First-principles data

Calculations on Pb3SnTi2O9 (Cm) (-1% uniaxial strain along [010]) with LDA+U (remark: doubtful: the cell may not be fully relaxed) yield a theoretical electronic band gap of 2.5 eV. With HSEsol, we obtain for an ultrathin sheet of Ga1 Te1 a theoretical electronic band gap of 2.2 eV. Calculations on I1 N1 V1 (Cmmm) (under 6 GPa pressure) with HSEsol yield a theoretical electronic band gap of 0.0 eV. With HSE06@PBE, we obtain for ordered Cd0.5Hg0.5I2 (P-4m2) (biaxially strained by -1.5% in the (001) plane) a theoretical electronic band gap of 2.4 eV.